DFT results

compound & system & theory & remark & initial-state ΔBE(Zn 1s) vs. the Zn mean in the defect-free film [eV] & Zn 1s BE shift (initial state only, same atom, defective minus pristine) [eV] \\
\hline
non-crystalline In–Ga–Zn oxide with [In]:[Ga]:[Zn] = 1:1:2 & Zn atom (bonded to 4 O; 2.41 Å from the defect) at interstitial H (charge -1; as a hydroxyl; nearest metals Zn at 2.3 Å, Zn at 2.4 Å, In at 2.5 Å, Ga at 2.6 Å and Ga at 2.8 Å) & DFT (r2SCAN) & not checked against measurements; a learned potential made the glass; it may ionize in a larger cell; metals trap two of the electrons, and in HSE06 such forms are almost never as stable as charge +1; without the cell's charged background, about 0.2 eV higher per unit of positive charge; with the core hole its sign may differ & 0.50 & 0.39 \\
amorphous In-Ga-Zn oxide (In:Ga:Zn = 1:1:4) & Zn atom (bonded to 4 O; 2.51 Å from the defect) at an O vacancy holding one H (charge -1; as H on metal; the missing O was bonded to 4 Zn; nearest metals Zn at 1.5 Å, Zn at 1.7 Å, In at 2.1 Å, Zn at 2.7 Å and Zn at 3.3 Å) & DFT (r2SCAN) & not checked against measurements; a learned potential made the glass; it may ionize in a larger cell; metals trap two of the electrons, and in HSE06 such forms are almost never as stable as charge +1; without the cell's charged background, about 0.2 eV higher per unit of positive charge; with the core hole its sign may differ & 0.17 & 0.07 \\
non-crystalline In–Ga–Zn oxide with [In]:[Ga]:[Zn] = 1:3:6 & Zn atom (bonded to 4 O; 3.79 Å from the defect) at an O vacancy holding one H (charge -1; as H on metal; the missing O was bonded to 1 In, 1 Ga and 2 Zn; nearest metals Ga at 1.9 Å, Zn at 2.0 Å, Zn at 2.3 Å, In at 2.9 Å and Zn at 3.5 Å) & DFT (r2SCAN) & not checked against measurements; a learned potential made the glass; it may ionize in a larger cell; metals trap two of the electrons, and in HSE06 such forms are almost never as stable as charge +1; without the cell's charged background, about 0.2 eV higher per unit of positive charge; with the core hole its sign may differ & 0.04 & -0.10 \\
amorphous InGaZnO4 of low density (5.53 g/cm³) & Zn atom (bonded to 4 O; 2.29 Å from the defect) at interstitial H (charge +1; as a hydroxyl; nearest metals Zn at 2.3 Å, Ga at 2.5 Å, In at 2.6 Å, Zn at 2.8 Å and In at 2.9 Å) & DFT (r2SCAN) & not checked against measurements; a learned potential made the glass; without the cell's charged background, about 0.2 eV higher per unit of positive charge; with the core hole its sign may differ & 0.29 & 0.22 \\
non-crystalline In–Ga–Zn oxide with [In]:[Ga]:[Zn] = 5:1:6 & Zn atom (bonded to 4 O; 3.64 Å from the defect) at interstitial H (charge -1; as H on metal; nearest metals Zn at 1.9 Å, In at 2.0 Å, In at 2.2 Å, Zn at 3.2 Å and Ga at 3.3 Å) & DFT (r2SCAN) & not checked against measurements; a learned potential made the glass; usually not the lowest form at this charge; without the cell's charged background, about 0.2 eV higher per unit of positive charge; with the core hole its sign may differ & 0.21 & -0.10 \\
a-In-Zn-O (cation ratio In:Zn = 1:3) & Zn atom (bonded to 4 O; 3.45 Å from the defect) at interstitial H (charge -1; as a hydroxyl; nearest metals Zn at 2.4 Å, Zn at 2.4 Å, In at 2.5 Å, In at 2.6 Å and Zn at 3.4 Å) & DFT (r2SCAN) & not checked against measurements; a learned potential made the glass; it may ionize in a larger cell; metals trap two of the electrons, and in HSE06 such forms are almost never as stable as charge +1; without the cell's charged background, about 0.2 eV higher per unit of positive charge; with the core hole its sign may differ & 0.33 & 0.21 \\
non-crystalline In–Ga–Zn oxide with [In]:[Ga]:[Zn] = 4:2:3 & Zn atom (bonded to 4 O; to 5 O without the defect; 3.98 Å from the defect) at an O vacancy (charge +2; the missing O was bonded to 1 In, 1 Ga and 1 Zn; nearest metals Zn at 2.0 Å, Ga at 2.5 Å, In at 2.5 Å, Zn at 3.2 Å and Ga at 3.6 Å) & DFT (r2SCAN) & not checked against measurements; a learned potential made the glass; without the cell's charged background, about 0.2 eV higher per unit of positive charge; with the core hole its sign may differ & 0.22 & 0.49 \\
non-crystalline In–Ga–Zn oxide with [In]:[Ga]:[Zn] = 1:3:2 & Zn atom (bonded to 5 O; 2.50 Å from the defect) at an O vacancy (charge +2; the missing O was bonded to 1 In, 1 Ga and 2 Zn; nearest metals In at 2.4 Å, Zn at 2.5 Å, Zn at 2.8 Å, Ga at 3.0 Å and Ga at 3.3 Å) & DFT (r2SCAN) & not checked against measurements; a learned potential made the glass; without the cell's charged background, about 0.2 eV higher per unit of positive charge; with the core hole its sign may differ & 0.45 & 0.26 \\